Simulation summary

Q: What does rVV10 give for Ge2SSe in No. 38?
A: The CBM effective mass is 0.28 m0.

Task: estimate the rev-vdW-DF2 result for WReO6 in No. 51 (remark: doubtful).
Answer: N(E) within ~0.4 eV of E_F 0.220 states/eV per atom